DFT results

HSE06 ΔSCF on r2SCAN+rVV10 geometries run on α-cristobalite SiO2(101) surface with 4.9 single silanol groups per nm², C atom (in C3H9O5Si; bonded to 3 H and O; one of 3 alike) of the adsorbed product of the step O-SiMe(OMe)2* + O3 → O-Si(OMe)2(OOOMe)* (earlier: SiMe(OMe)3 binds at O-H and loses OMe as MeOH), 0.61 nm⁻² coverage (remark: not checked against measurements; the product may have lower forms) finished: core-level C 1s binding-energy shift (relative to C bonded to 3 H and O in gaseous SiMe(OMe)3) = 0.26 eV
PBEsol ΔSCF on r2SCAN+rVV10 geometries run on hydroxylated monoclinic HfO2(-111), with 2.3 terminal OH and 2.3 bridging OH per nm², C atom (in C6H19N3OTa; bonded to 3 H and N; one of 6 alike) of the adsorbed product of the step O-Ta(NMe2)4* + H2O → O-Ta(NMe2)3(OH)* + HNMe2 (earlier: Ta(NMe2)5 binds at O-H and loses NMe2 as HNMe2), coverage 0.76 per nm² (remark: not checked against measurements; the product may have lower forms) finished: carbon 1s core-level binding-energy shift relative to C bonded to 3 H and N in gaseous Ta[N(CH3)2]5 = -0.21 eV